Computed values

When NiRh3As2 in No. 115 is calculated with PBE, the total magnetic moment per atom is 0.00 μ_B/atom.
When Na2PtS2 in No. 36 is calculated with r2SCANh, the total magnetic moment per atom is 0.00 μ_B/atom.